With r2SCAN, we obtain for CsS₈V₄ (space group C2) a magnetic moment per atom of 0.38 μB/atom.
With r2SCAN, we obtain for Ga₂MgSr₂ (space group P4/mbm) a magnetic moment per atom of 0.03 μB/atom.
With r2SCAN, we obtain for Ag₂BiF₆ (space group Pmn2₁) a magnetic moment per atom of 0.11 μB/atom.
Calculations on CoFeGe₂Y (space group I4̄m2) with r2SCAN yield a magnetic moment per atom of 0.00 μB/atom.
With r2SCAN+rVV10, we obtain for AuClCs₃ (space group P2₁/m) a magnetic moment per atom of 0.00 μB/atom.
With r2SCAN+D3, we obtain for Mo₃Ni₂O₈ (space group P6₃mc) (remark: D3 may have made this false) a magnetic moment per atom of 0.31 μB/atom.
With r2SCAN+rVV10, we obtain for IrTe₂Y₃ (space group Immm) a magnetic moment per atom of 0.00 μB/atom.
With r2SCAN+rVV10, we obtain for GaLa₃N (space group Cmcm) a magnetic moment per atom of 0.00 μB/atom.
Calculations on franklinite (ZFO) with B3LYP (remark: in its own antiferromagnetic order) yield a magnetic moment per atom of 0.00 μB/atom.
With r2SCAN, we obtain for Ag2HgHF6 (space group Pc) a magnetic moment per atom of 0.10 μB/atom.
With r2SCAN+rVV10, we obtain for I₁₂MnZr₆ (space group R3̄) a magnetic moment per atom of 0.00 μB/atom.
Calculations on Ir₂La₄Sb (space group Cmcm) with r2SCAN yield a magnetic moment per atom of 0.00 μB/atom.
With r2SCAN+U, we obtain for CaMn5O7 (space group P21/m) a magnetic moment per atom of 0.00 μB/atom.
Calculations on MgNa₂PaSe₄ (space group P2/m) with r2SCAN+rVV10 yield a magnetic moment per atom of 0.00 μB/atom.
With r2SCAN+rVV10, we obtain for LaO (lanthanum monoxide) (space group Fddd) a magnetic moment per atom of 0.00 μB/atom.
Calculations on AuCl₈Fe₂Tl (space group P1̄) with r2SCAN+U+rVV10 yield a magnetic moment per atom of 0.00 μB/atom.
With r2SCAN, we obtain for CeHTe (space group P63/mmc) a magnetic moment per atom of 0.33 μB/atom.
With r2SCAN, we obtain for B₂BiCaO₆ (space group R3̄) a magnetic moment per atom of 0.00 μB/atom.
With r2SCAN, we obtain for BaSrCa2 (space group Cm) a magnetic moment per atom of 0.01 μB/atom.
Calculations on MnSc₄Zn (space group P1̄) with r2SCAN yield a magnetic moment per atom of 0.00 μB/atom.
With r2SCAN, we obtain for UOS (space group P4/nmm) a magnetic moment per atom of 0.67 μB/atom.
Calculations on AlMnW (space group I4mm) with r2SCAN yield a magnetic moment per atom of 0.00 μB/atom.
With r2SCAN+U+rVV10, we obtain for Cl₃CrFTl₂ (space group Cmmm) a magnetic moment per atom of 0.00 μB/atom.
Calculations on Ba6Pt2AuN (space group R3) with r2SCAN yield a magnetic moment per atom of 0.03 μB/atom.
With r2SCAN, we obtain for BiF₆Fr₂ (space group P3̄m1) a magnetic moment per atom of 0.00 μB/atom.
Calculations on Ba₅SbSi₂ (space group I4/mcm) with r2SCAN yield a magnetic moment per atom of 0.00 μB/atom.
Calculations on Cr₃O₁₀Sr₄ (space group Cmce) with r2SCAN+U yield a magnetic moment per atom of 0.00 μB/atom.
Calculations on As₂Ba₆Pd (space group C2/m) with r2SCAN+rVV10 yield a magnetic moment per atom of 0.00 μB/atom.
Calculations on Ba₃NS (space group C2/c) with r2SCAN+rVV10 yield a magnetic moment per atom of 0.00 μB/atom.
With r2SCAN, we obtain for YbPO4 (space group I41/amd) (remark: in its own antiferromagnetic order) a magnetic moment per atom of 0.00 μB/atom.